DFT results

## gas-phase dissociation CF3COMe → CF3 + CH3CO, parent molecule: 1,1,1-trifluoroacetone
r2SCAN-D4//ωB97X-D3(BJ) results
remark: not checked against measurements
bond dissociation energy at 0 K: 3.32 eV

## gas-phase dissociation Al(vinyl)Cl2 → Al(vinyl)Cl + Cl
ωB97M-V//ωB97X-D3(BJ) results
remark: not checked against measurements
bond dissociation energy at 0 K: 5.20 eV